Computed values

At the DFT (r2SCAN) level, MgAu$_2$InSn$_2$ (P-4m2) shows a compression modulus of 77 GPa.
According to DFT (r2SCAN), Cu$_2$HgZn$_3$Al$_2$Te$_8$ (C2) has a compression modulus of 51 GPa.
According to DFT (r2SCAN), GeIr$_2$O$_6$ (Cmmm) has a compression modulus of 282 GPa.
According to r2SCAN+rVV10, TlErTe$_2$ (R-3m) has a compression modulus of 37 GPa.
At the r2SCAN+rVV10 level, MgZr4Pt4Au2Pb4Sn (I-4) shows a compression modulus of 123 GPa.
At the DFT (r2SCAN) level, Ti3SiB4 (P-6m2) shows a compression modulus of 211 GPa.
At the DFT (r2SCAN) level, OsIr$_2$ (Cmcm) shows a compression modulus of 396 GPa.
According to r2SCAN+rVV10, BAsSe$_3$ (P2$_1$/c) has a compression modulus of 12 GPa.
According to r2SCAN+rVV10, CsLa3Te4 (R-3m) has a compression modulus of 39 GPa.
At the r2SCAN+rVV10 level, Li$_2$MgSn$_2$Se$_4$ (R3m) shows a compression modulus of 52 GPa.
At the r2SCAN+U level, Fe9O14 (P21/c) shows a compression modulus of 203 GPa.
At the DFT (r2SCAN) level, Ca8Y4Cu3O6N6 (Immm) shows a compression modulus of 122 GPa.